Computed values

formula, symmetry, system, functional, remark, work function [eV]
orthorhombic Ga1 Ir1 Sc1, Pnma, "(1 0 0) surface, 6.3 Å film", LDA, -, 3.03
monoclinic Ba2 Ir3 O8, C2/m, "(1 1 0) surface, 16.7 Å film", r2SCAN+D3(BJ)-ATM, -, 3.47
CaGa4, I4/mmm, "(100) surface, 13.0 Å film", HSE06, -, 3.89
NbPtPd4, Cmmm, "(100) surface, 5.9 Å film", rev-vdW-DF2, -, 4.92
tetragonal Al5 Co4 Pt1, P4/mmm, "(1 1 0) surface, 7.9 Å film", r2SCAN, doubtful, 4.90
Cu2 Hf3 Rh1, -, "(110) slab, about 9 Å thick ({110} on the underlying cubic axes), with Ag for the outermost Cu", HSE06, -, 4.24
rhombohedral Ca1 Ga2 Ru1, R-3m, "(11-20) surface, 10.5 Å film", TM, -, 3.94
orthorhombic Ni1 Ti2, Cmcm, "(1 1 0) surface, 8.5 Å film", HSE06, -, 3.89
tetragonal Cu2 Hf1 Pd5, I4/mmm, "(1 0 0) surface, 6.0 Å film", HSE06, -, 4.60
cubic Ag1 In1 Ir1 Mg1, F-43m, "(1 1 0) surface, 4.6 Å film", LDA, -, 4.22
tetragonal Ca1 La5, P4/mmm, "(1 1 0) surface, 5.1 Å film", HSE06, -, 2.67
rhombohedral Sb1 Te2 Ti2, R-3m, "two-dimensional structure, 1 layer", mBEEF, -, 4.97
IrPt, P4/nmm, "(100) surface, 8.2 Å film", vdW-DF, -, 5.08
hexagonal As1 Pt1, P63/mmc, "(10-10) surface, 6.7 Å film", EV93, -, 4.45
tetragonal Pd5 Sc4 Y1, P4/mmm, "(1 1 0) surface, 4.7 Å film", PBEsol, -, 3.34
BaSrCdPBi, Cmc21, "(010) surface, 17.0 Å film", PBEsol, doubtful, 2.30
hexagonal Au1 Ir2 La3 Mg3, P-62m, "(10-10) surface, 19.6 Å film", PBEsol, -, 2.56
tetragonal Al1 Ru2 W1, P4/mmm, "(1 1 0) surface, 8.4 Å film", r2SCAN, -, 4.88
orthorhombic Mo1 Re1 S4, Pmmn, "two-dimensional structure, 2 layers", r2SCAN+rVV10, -, 4.55
tetragonal Ru3 Ti4 W1, P4/mmm, "(1 1 0) surface, 6.5 Å film", HSE06, -, 4.65
Pd2B, Pnnm, "(010) surface, 5.1 Å film", HSEsol, -, 4.81
K2NaBi, P63/mmc, "(10-10) surface, 14.8 Å film", MS0, -, 2.43
tetragonal Ag1 Sn1, I4/m, "(1 1 0) surface, 22.5 Å film", LDA, -, 4.39
orthorhombic Au2 In1 Sn1, Pmmn, "(1 0 0) surface, 8.5 Å film", HSEsol, -, 4.48
orthorhombic Pt3 Ti2, Cmcm, "(0 0 1) surface, 6.9 Å film", HSE06, -, 4.42
trigonal Cu1 Pt2 Si2 Sr1, P-3m1, "(10-10) surface, 10.8 Å film", HSE06, -, 4.49
tetragonal Au1 Ca1 Zn3, I4mm, "(1 0 0) surface, 4.1 Å film", HSE06, -, 3.41
tetragonal Co1 Ni1 Ti1 Zn1, I-4m2, "(1 0 0) surface, 7.7 Å film", SCAN+rVV10, -, 4.53
rhombohedral Mo6 Ta1, R-3m, "(0001) surface, 12.7 Å film", vdW-DF2, -, 4.43
orthorhombic Ru3 Ta1 Ti2, Cmmm, "(0 1 0) surface, 6.5 Å film", GAM, -, 4.29
triclinic Ca3 Sr7, P-1, "(1 0 0) surface, 11.1 Å film", PBEsol, -, 2.54
tetragonal Ge3 La1 Pt1, I4mm, "(1 0 0) surface, 4.5 Å film", HSE06, -, 4.32